Task: estimate the PBEsol on HSE06 geometries result for the Ca-Mg pair (CaAl–MgAl) in α-aluminium oxide in R-3c (charge -1, spin 1/2, about C1 symmetry, nucleus: Al with 6 O at 1.82 to 1.98 Å, 1.92 Å from the atom with the most spin).
Answer: quadrupole coupling eQVzz/h of ²⁷Al 3.88 MHz and net spin on the atom (in its Voronoi cell) -0.005 electrons

Q: What does PBEsol on HSE06 geometries give for Au on Al's site in wurtzite AlN in P63mc (charge +2, spin 1, about C3v symmetry, nucleus: Al with 4 N at 1.86 to 1.89 Å, 1.89 Å from the atom with the most spin, mean of 6 alike)?
A: The quadrupole coupling eQVzz/h of ²⁷Al is 4.49 MHz and the net spin on the atom (in its Voronoi cell) is 0.009 electrons.